- TaSnSe4 in P-3m1, Nb substituting for Ta, 16.7% Nb: PBE+D3(BJ) lattice constant a 3.587 Å, lattice constant c 24.40 Å, mean distance from the doped site to its 6 nearest neighbours 2.635 Å, change in volume per atom -0.221 %
- cubic Fe1 Mn1 Pd1 Si1 in F-43m: PBEsol formation energy -0.3 eV/atom
- 1T-chromium ditelluride, 2D slab, 1 layer thick: LDA (remark: doubtful: it includes the strain energy of another functional's geometry) formation energy 0.0 eV/atom
- rhombohedral Au1 In1 Sn1 in R-3m: PBE+D3 (remark: doubtful: it includes the strain energy of another functional's geometry) formation energy -0.2 eV/atom
- rhombohedral indium(III) telluride (In2Te3) in R-3m: PET-OMat-S (machine-learned potential) (remark: doubtful: it includes the strain energy of another functional's geometry) formation energy -0.2 eV/atom [lab value: In2Te3 (F-43m): formation enthalpy = -0.411 eV/atom (298 K, combustion calorimetry)]
- VF4 in P21/c, sheet, 1 layer: r2SCAN+D3(BJ) electron affinity 7.1 eV
- tetragonal Br2 Cu1 O2 Sr2 in I4/mmm, V_Cu^{0}, 35-atom supercell: PBE+D3(BJ) density of states within about 0.4 eV of the Fermi level 0.166 states/eV per atom
- tetragonal O9 Pb3 Ti2 Zr1 in P4mm, Ga_Pb (site 1 of 3), 1/6 substitution: PBEsol (remark: doubtful) net spin moment of the cell 0.377 μB, largest spin moment on one atom 0.147 μB